We ran HSE06-D3//r2SCAN+rVV10 on atomic Cl adsorbed on α-quartz SiO2(0001) with 9.7 geminal silanols per nm² (adsorbate density 0.70 nm^-2) (remark: the same calculation in r2SCAN+rVV10 missed its lab check) and found that its E_ads (negative for stable adsorption) is -0.32 eV and its adsorption energy relative to ½ Cl2 is 1.00 eV. We ran optB88-vdW//rev-vdW-DF2 on SiF3I surface species on a NbSi2(10-12) slab with silicon termination (remark: the same calculation in rev-vdW-DF2 missed its lab check) and found that its adsorption energy (negative values indicate binding) is -0.39 eV and its formation energy referenced to gas-phase HF, SiH4, HI and H2 is -4.99 eV. We ran RPBE//rev-vdW-DF2 on AlHI2 surface species on a RuAl(100) slab with aluminum termination (remark: the same calculation in rev-vdW-DF2 missed its lab check) and found that its adsorption energy (negative values indicate binding) is -2.00 eV and its formation energy E_f with respect to solid aluminum and gaseous HI and H2 is -3.44 eV. When AlMe3 adsorbed on AlN(0001), with NH2 on three in four of the top Al atoms and NH3 on the rest (intact molecule, surface coverage 1.00 nm^-2) is calculated with HSE06-D3//r2SCAN+rVV10 (remark: not checked against measurements; the slab has an unscreened polarization field; counts from the monomer, though the vapour can be largely dimers), the E_ads (negative for stable adsorption) is -1.20 eV. When SiCl2 on Ni/Si-terminated NiSi(111) with 3.5 preadsorbed Cl atoms/nm² (surface cell area 1.16 nm²) is calculated with rev-vdW-DF2 (remark: this method missed its lab check on clean surfaces), the adsorption energy (negative values indicate binding) is -1.85 eV and the adsorption energy difference from the bare surface (positive if weaker) is 0.55 eV. When NH2 adsorption on chlorinated monoclinic HfO2(-111) bearing 2.3 μ1-Cl and 6.9 μ2-Cl per nm² (intact molecule, surface coverage 0.76 nm^-2) is calculated with HSE06-D3//r2SCAN+rVV10 (remark: not checked against measurements), the E_ads (negative for stable adsorption) is -0.78 eV. When SiMe4 adsorbed on a free monolayer of h-BN (intact molecule, surface coverage 0.74 nm^-2) is calculated with r2SCAN+rVV10 (remark: not checked against measurements), the E_ads (negative for stable adsorption) is -0.31 eV. When N2 adsorbed on bare bixbyite-structured Y2O3(111) (intact molecule, surface coverage 0.52 nm^-2) is calculated with rev-vdW-DF2//r2SCAN+rVV10, the E_ads (negative for stable adsorption) is -0.26 eV. When HI adsorbed on monolayer MoS2 (freestanding) (intact molecule, surface coverage 0.72 nm^-2) is calculated with rev-vdW-DF2//r2SCAN+rVV10 (remark: not checked against measurements), the E_ads (negative for stable adsorption) is -0.20 eV. We ran optB88-vdW//rev-vdW-DF2 on the surface species AlH2(pentane-2,4-dionato) on aluminum/cobalt-terminated CoAl(110) (acac: acetylacetonate) (remark: the same calculation in rev-vdW-DF2 missed its lab check; some starts fell apart, so it may be short-lived) and found that its adsorption energy (negative values indicate binding) is -3.37 eV and its energy of formation from Al(s), CH4(g), H2O(g) and H2(g) is 0.52 eV. When trifluoroacetylacetone (enol) adsorbed on Si(100)-(2×1), with one Cl on each dimer atom (intact molecule, surface coverage 0.85 nm^-2) is calculated with r2SCAN+rVV10 (remark: not checked against measurements), the E_ads (negative for stable adsorption) is -0.41 eV. We ran RPBE//rev-vdW-DF2 on cyclo[CH(CH(CH3)2)CH2CH2CH(CH3)CH2CH2] adsorbed on Ru(10-15) (remark: the same calculation in rev-vdW-DF2 missed its lab check) and found that its adsorption energy (negative values indicate binding) is 0.48 eV and its formation energy w.r.t. CH4(g) + H2(g) is 8.53 eV.